r²SCAN gives NaCu2AmF8 (I422, no. 97) an electron effective mass m_n* (density of states) of 4.1 m_0, a N_c at 300 K of 2.1e+20 cm^-3, an energy offset of the next same-spin conduction band of 0.03 eV, a spin splitting between the conduction band edges of 3.03 eV, a valence-band density-of-states effective mass of 27 m_0 and a hole effective density of states (Nv) at 300 K of 3.5e+21 cm^-3. r²SCAN+rVV10 gives Ba2PdAl (R3m, no. 160) a normalized volume derivative of the magnetic moment, (V/M)(dM/dV) of -1.57 and an inverse volume compressibility of 15.1 GPa. r²SCAN predicts that Sr2CaAu (Cmcm, no. 63) has an electric field gradient (EFG) V_zz at strontium nuclei of 1.63 ×10²¹ V/m², a quadrupole asymmetry parameter for strontium of 0.44, an absolute value of the nuclear quadrupole coupling constant of strontium of 12.0 MHz, a max. NQR freq. (Sr) of 1.97 MHz, an electric field gradient (EFG) V_zz at calcium nuclei of 1.97 ×10²¹ V/m² and a quadrupole asymmetry parameter for calcium of 0.44. r²SCAN gives TiMnCo2Rh2Al2 (P-4m2) an avg. Im ε_inter for λ from 800 to 2500 nm of 22. r²SCAN predicts that TiCuAl (P-62m) has an absolute value of the nuclear quadrupole coupling constant of aluminum of 4.52 MHz and a max. NQR freq. (Al) of 1.27 MHz. r²SCAN gives InGa9Sn2 (P4/mmm, no. 123) an average volume of indium atoms by Bader partitioning of 20.5 Å^3, an average volume of gallium atoms by Bader partitioning of 19.4 Å^3 and an average volume of tin atoms by Bader partitioning of 25.8 Å^3. r²SCAN predicts that TaMo2 (I4/mmm, no. 139) has a C11 of 454 GPa, a C12 of 153 GPa, a C13 of 159 GPa, a C33 of 430 GPa, a C44 of 102 GPa and a C66 of 96.7 GPa. HSE06 predicts that GaCrRuO6 (P4_2nm, no. 102) has a computed minimum vertical gap between the valence and conduction bands of 1.90 eV. r²SCAN predicts that La3Co2B2N3 (I4/mmm) has an unscreened free-electron (Drude) plasma energy of 2.47 eV, a minimum Drude plasma frequency over polarization directions of 2.02 eV, a lowest-energy plasmon of 12.45 eV, a total solar absorptance of an opaque surface of 60 %, a visible light transmittance of a 10 nm film of 35 % and a hyperbolic bandwidth of 0.00 eV. r²SCAN predicts that the 193Ir Mössbauer spectrum of Li2Ta2Ir2GaAl (P-4m2) has an Ir isomer shift relative to Ir metal of 1.40 mm/s. r²SCAN+rVV10 gives LiPbInCl6 (P-31c, no. 163) an electron effective mass m_n* (density of states) of 2.4 m_0, a N_c at 300 K of 9.3e+19 cm^-3, an energy difference between the first and second conduction bands of 0.22 eV, a m_h of 1.2 m_0, a valence-band density-of-states effective mass of 2.0 m_0 and a hole effective density of states (Nv) at 300 K of 7.1e+19 cm^-3. r²SCAN+rVV10 predicts that La2IrBr (R-3m, no. 166) has a volume-specific absorption cross-section σ_abs/V of a small sphere in H₂O (400–700 nm) of 11 μm²/μm³ and a volume-specific absorption cross-section σ_abs/V of a small sphere in H₂O (700–1350 nm) of 10 μm²/μm³. r²SCAN gives Ba2Ag2Al (C2/c, no. 15) an electronic DOS at the Fermi energy of 0.59 per eV per atom. r²SCAN predicts that YHfCu10 (Pmmm, no. 47) has a Re(ε) at 633 nm of -8.7 and an imaginary dielectric function ε_2(633 nm) of 12. r²SCAN+rVV10 gives CsNaPuBr6 (P-31c, no. 163) a μ_Pu of 4.00 μB and a μ_Br of -0.03 μB. r²SCAN+rVV10 gives K2LaInBr6 (P2_1/c, no. 14) an electric field gradient (EFG) V_zz at potassium nuclei of 0.93 ×10²¹ V/m², a quadrupole asymmetry parameter for potassium of 0.91, an absolute value of the nuclear quadrupole coupling constant of potassium of 1.36 MHz, a max. NQR freq. (K) of 0.766 MHz, an electric field gradient (EFG) V_zz at lanthanum nuclei of -1.48 ×10²¹ V/m² and a quadrupole asymmetry parameter for lanthanum of 0.70. r²SCAN predicts that V5Ir2Pt4 (Pbam) has an occupation n_3d per V atom of 3.9, an occupied V 3d band centre relative to E_F of -2.09 eV, an occupation n_5d per Ir atom of 7.9, an occupied Ir 5d band centre relative to E_F of -3.69 eV, an occupation n_5d per Pt atom of 8.9 and an occupied Pt 5d band centre relative to E_F of -4.02 eV. r²SCAN+rVV10 gives AuUI6 (C2/m) a volume magnetization μ_0M of 0.037 T. r²SCAN gives iron diboride (Pnma, no. 62) a shear modulus of 255 GPa, an E of 608 GPa, a Poisson's ratio of 0.19, a D_calc of 6.06 g/cc, an inverse volume compressibility of 325 GPa and an A_U of 0.08. r²SCAN predicts that copper aluminate (I4_1/amd, no. 141) has a bulk modulus B of 204 GPa. r²SCAN gives TaNb3 (Fm-3m) a Fermi-level DOS including spin-orbit effects of 1.39 per eV per atom and an E_coh (SOC) of 6.64 eV atom⁻¹. r²SCAN predicts that EuAg (Pnma, no. 62) has an intensity reflection coefficient at 450 nm of 52 %, an intensity reflection coefficient at 550 nm of 57 %, an intensity reflection coefficient at 633 nm of 62 % and an intensity reflection coefficient at 650 nm of 62 %. r²SCAN gives Mg2GaTaN4 (Pmn2_1, no. 31) a hole mass parallel to the c-axis of 1.7 m_0, a hole effective mass along the a axis of 1.9 m_0 and a hole eff. mass (b direction) of 2.6 m_0. r²SCAN+rVV10 predicts that Rb2USnS4 (P2/m, no. 10) has an electron band mass of 7.30 m_0.